DFT results

RuIrGe₂ [#123], with the lattice vectors of RuNiGe₂; HSE; calculated band gap 0.0 eV
ScPd₄InGa₂ [#123]; GGA-PBEsol; lowest optical phonon at the zone centre (negative if imaginary) 55.34 cm⁻¹
KRbAgRhF6 [F-43m]; r²SCAN; static permittivity 11
Sc₂IrZn [#225]; r²SCAN; volume 17 Å³ per atom
ZrNiCuIn [#216]; r²SCAN; energy of formation -0.4 eV per atom
Pb₂SnSSe₂ [#44]; r²SCAN (remark: without LO-TO splitting); top optical phonon 178 cm⁻¹
CsCl-type YZn, under 2 GPa pressure; LDA; calculated band gap 0.0 eV [observed: YZn (Pm-3m) at ambient pressure: band gap 0 eV (a metal, no gap)]
SrMgSi [Pnma]; GGA-PBEsol; energy of formation -0.4 eV per atom